Formula	Symmetry	Method	Bulk modulus B0 [GPa]
La2Th	I4/mmm	r2SCAN+rVV10	34